| Compound | Symmetry | Method | Density of states N(E) averaged over approximately E_F ± 0.4 eV [states/eV per atom] |
|---|---|---|---|
| Zr-Co-In compound Zr6CoIn2 | P-62m | r2SCAN | 1.071 |